Calculated properties

Compound, Space group, Case, Functional, Remark, Formation energy [eV]
F₆OsRb₂, P-3m1, "neutral Rb vacancy (V_Rb), 27-atom cell, μ_i = μ_i(pure element)", PET-OMat-S (machine-learned potential), -, 2.93
AlGa₃In₄Sb₈, Pm, "neutral In-on-Ga antisite (In_Ga) (site 2 of 3), 32-atom cell, μ_i = μ_i(pure element)", DFT-HSE06, doubtful: it includes the strain energy of another functional's geometry, 0.07
GaIn₄N₆Sc, P3, "neutral Ga-on-In antisite (Ga_In) (site 1 of 2), 36-atom cell, μ_i = μ_i(pure element)", DFT-HSE06, -, -1.07
SrPb3S4, Cmmm, "neutral Sr vacancy, 32-atom cell, from the pure elements", DFT-r2SCAN, -, 6.59
C₅Nb₂Ti₃, R-3m, "neutral C vacancy (V_C) (site 3 of 3), 40-atom cell, μ_i = μ_i(pure element)", PET-OMat-S (machine-learned potential), -, 0.63
MgPbSe2, P-1, "neutral F interstitial, 32-atom cell, from the pure elements", SevenNet-0 (machine-learned potential), doubtful, -2.83
BeCd₃Mg₂Te₆, P3m1, "neutral Te-on-Be antisite (Te_Be), 48-atom cell, μ_i = μ_i(pure element)", DFT-r2SCAN, -, 1.50
Br₂CsTl, R-3m, "neutral Cs vacancy (V_Cs), 28-atom cell, μ_i = μ_i(pure element)", r2SCAN+rVV10, doubtful: it includes the strain energy of another functional's geometry, 4.78
SSc₅Se₄, I4/m, "neutral Sc-on-Se antisite (Sc_Se), 30-atom cell, μ_i = μ_i(pure element)", DFT-r2SCAN, -, 6.39
GeNi₆Zn₂, P-62m, "neutral O interstitial defect (Oᵢ), 27-atom cell, μ_i = μ_i(pure element)", DFT-HSE06, doubtful: it includes the strain energy of another functional's geometry, 0.40
Ni₁₂P₇Sc₂, P-6, "neutral Sc vacancy (V_Sc) (18-fold site), 42-atom cell, μ_i = μ_i(pure element)", r2SCAN+rVV10, -, 3.86
Cs2TaBr6, Fm-3m, "neutral Ta vacancy, 36-atom cell, from the pure elements", DFT-HSE06, doubtful: it includes the strain energy of another functional's geometry, 3.12
AlCNTi₃, P-3m1, "neutral N vacancy (V_N), 48-atom cell, μ_i = μ_i(pure element)", optPBE-vdW, doubtful: it includes the strain energy of another functional's geometry, 3.83
Cu₂RhZn₅, C2/m, "neutral Rh-on-Zn antisite (Rh_Zn) (next to 4 Cu, 2 Rh and 6 Zn), 32-atom cell, μ_i = μ_i(pure element)", DFT-PBEsol, doubtful, 0.01
Ac₂CoO₆Sn, C2/m, "neutral O vacancy (V_O) (5-fold site), 30-atom cell, μ_i = μ_i(pure element)", DFT-PBEsol, not the ground state, 4.08
Ga₅In₃N₈, Pm, "neutral native N interstitial (Nᵢ), 32-atom cell, μ_i = μ_i(pure element)", PET-OMat-S (machine-learned potential), -, 3.60
Ag₄Ba₂GeSn₃, P-4m2, "neutral native Ge interstitial (Geᵢ), 30-atom cell, μ_i = μ_i(pure element)", DFT-PBEsol, -, 1.27
NiSiZr, Pnma, "neutral Zr-on-Ni antisite (Zr_Ni), 24-atom cell, μ_i = μ_i(pure element)", AM05, doubtful: it includes the strain energy of another functional's geometry, 2.30
As₂CuIn₃Se₂, P-4m2, "neutral As-on-Cu antisite (As_Cu), 32-atom cell, μ_i = μ_i(pure element)", SG4, -, 2.50
Al₈Cu₃Ir₂Ni₃, P4mm, "neutral Cu vacancy (V_Cu) (next to 8 Al, 5 Cu and 1 Ni), 32-atom cell, μ_i = μ_i(pure element)", MACE-MPA-0 (machine-learned potential), -, 0.51
Pb6S3Se2Te, P-3m1, "neutral Se vacancy, 36-atom cell, from the pure elements", DFT-r2SCAN, -, 2.46
Nb₁₄PtRu, Cmmm, "neutral Pt-on-Nb antisite (Pt_Nb) (site 2 of 6), 32-atom cell, μ_i = μ_i(pure element)", r2SCAN-L, doubtful: it includes the strain energy of another functional's geometry, -1.48
Pd5CuAs, P4/mmm, "neutral Cu-on-Pd antisite (12-fold site), 28-atom cell, from the pure elements", r2SCAN+SOC, doubtful: it includes the strain energy of another functional's geometry, 0.06
O₇WY₃, C222₁, "neutral W vacancy (V_W), 44-atom cell, μ_i = μ_i(pure element)", WC, doubtful: it includes the strain energy of another functional's geometry, 5.72